Ni$_{3}$Pd$_{3}$Mn$_{2}$ (Pmmm, No. 47) by PBEsol+SOC -> total magnetic moment per atom 1.19 μB per atom
L12 GaFe$_{3}$, uniaxial strain ∥ [111]: -2.25% by PBEsol+DMFT -> largest persistent d-electron local moment in the paramagnet 1.611 Bohr magnetons, max. instantaneous d moment 2.234 Bohr magnetons